First-principles data

InGaTe2 in I4/mcm, (101) surface, 10.4 Å film by HISS → theoretical band gap Eg 0.33 eV